Task: estimate the DFT (PBEsol) result for Ga₂Ag₂Y [I4/mmm].
Answer: elastic constant C33 134.3 GPa, elastic constant C44 38.27 GPa, Poisson's ratio (Hill average) 0.361, longitudinal speed of sound in a polycrystal 4.152 km/s, transverse speed of sound in a polycrystal 1.935 km/s and elastic Debye temperature 243.0 K

Q: What does r2SCAN meta-GGA give for AuCr₄GeC₂ [P6̄m2]?
A: The elastic constant C33 is 344.6 GPa, the elastic constant C44 is 70.01 GPa, the Poisson's ratio (Hill average) is 0.324, the longitudinal speed of sound in a polycrystal is 6.006 km/s, the transverse speed of sound in a polycrystal is 3.062 km/s and the elastic Debye temperature is 454.9 K.

Task: estimate the DFT (PBEsol) result for In₂Al₂BaO₇ [P6₃/m] (at 4.5 GPa).
Answer: elastic constant C33 267.6 GPa, elastic constant C44 58.84 GPa, Poisson's ratio (Hill average) 0.326, longitudinal speed of sound in a polycrystal 6.532 km/s, transverse speed of sound in a polycrystal 3.318 km/s and elastic Debye temperature 464.8 K

Q: What does r2SCAN meta-GGA give for V2MoZrN4 [P-6m2]?
A: The elastic constant C33 is 606.9 GPa, the elastic constant C44 is 188.2 GPa, the Poisson's ratio (Hill average) is 0.264, the longitudinal speed of sound in a polycrystal is 8.617 km/s, the transverse speed of sound in a polycrystal is 4.881 km/s and the elastic Debye temperature is 752.5 K.

Task: estimate the r2SCAN meta-GGA result for Ni₆GaZr [P4/mmm].
Answer: elastic constant C33 262.6 GPa, elastic constant C44 114.9 GPa, Poisson's ratio (Hill average) 0.329, longitudinal speed of sound in a polycrystal 5.739 km/s, transverse speed of sound in a polycrystal 2.899 km/s and elastic Debye temperature 423.4 K

Q: What does BEEF-vdW give for SnHfZrTe₆ [P3m1]?
A: The elastic constant C33 is 16.24 GPa, the elastic constant C44 is 5.06 GPa and the Poisson's ratio (Hill average) is 0.239.

Task: estimate the r2SCAN meta-GGA result for MgCaRb₂As₂ [P4̄m2].
Answer: elastic constant C33 38.99 GPa, elastic constant C44 9.49 GPa, Poisson's ratio (Hill average) 0.260, longitudinal speed of sound in a polycrystal 3.678 km/s, transverse speed of sound in a polycrystal 2.094 km/s and elastic Debye temperature 218.9 K

Task: estimate the HSE06 hybrid DFT result for K3ClBr2 [P-3m1].
Answer: elastic constant C33 22.96 GPa, elastic constant C44 11.58 GPa, Poisson's ratio (Hill average) 0.264, longitudinal speed of sound in a polycrystal 3.281 km/s, transverse speed of sound in a polycrystal 1.857 km/s and elastic Debye temperature 187.5 K

Q: What does BEEF-vdW give for RbRhS2 [R3m] (on the lattice of CsRhS2)?
A: The elastic constant C33 is 73.17 GPa, the elastic constant C44 is 18.44 GPa, the Poisson's ratio (Hill average) is 0.246, the longitudinal speed of sound in a polycrystal is 4.236 km/s, the transverse speed of sound in a polycrystal is 2.457 km/s and the elastic Debye temperature is 284.2 K.

Q: What does DFT (PBEsol) give for Ba2Ni2Pd2Sb3 [I-4m2]?
A: The elastic constant C33 is 124.5 GPa, the elastic constant C44 is 24.70 GPa, the Poisson's ratio (Hill average) is 0.333, the longitudinal speed of sound in a polycrystal is 3.880 km/s, the transverse speed of sound in a polycrystal is 1.942 km/s and the elastic Debye temperature is 226.1 K.

Q: What does DFT (PBEsol) give for Mo₃NbZr₂ [R3̄m]?
A: The elastic constant C33 is 274.4 GPa, the elastic constant C44 is 54.43 GPa, the Poisson's ratio (Hill average) is 0.354, the longitudinal speed of sound in a polycrystal is 5.599 km/s, the transverse speed of sound in a polycrystal is 2.660 km/s and the elastic Debye temperature is 338.5 K.

Q: What does r2SCAN meta-GGA give for In₅RuSc [P4/mmm]?
A: The elastic constant C33 is 119.2 GPa, the elastic constant C44 is 42.10 GPa, the Poisson's ratio (Hill average) is 0.306, the longitudinal speed of sound in a polycrystal is 4.122 km/s, the transverse speed of sound in a polycrystal is 2.180 km/s and the elastic Debye temperature is 259.5 K.

Q: What does rVV10 give for Pt₄ZrSe₈Te₂ [P3m1] (on the lattice of VPt4Se8Te2)?
A: The elastic constant C33 is 56.77 GPa, the elastic constant C44 is 28.43 GPa and the Poisson's ratio (Hill average) is 0.277.

Q: What does r2SCAN meta-GGA give for CaTiH4 [R-3m]?
A: The elastic constant C33 is 187.6 GPa, the elastic constant C44 is 61.20 GPa, the Poisson's ratio (Hill average) is 0.232, the longitudinal speed of sound in a polycrystal is 7.585 km/s, the transverse speed of sound in a polycrystal is 4.478 km/s and the elastic Debye temperature is 700.1 K.

Task: estimate the r2SCAN meta-GGA result for Al₃SbAs₂ [P3̄m1].
Answer: elastic constant C33 140.8 GPa, elastic constant C44 44.64 GPa, Poisson's ratio (Hill average) 0.268, longitudinal speed of sound in a polycrystal 5.296 km/s, transverse speed of sound in a polycrystal 2.982 km/s and elastic Debye temperature 364.3 K

Task: estimate the r2SCAN meta-GGA result for Ca₂OPo [P4/nmm].
Answer: elastic constant C33 90.58 GPa, elastic constant C44 18.96 GPa and Poisson's ratio (Hill average) 0.295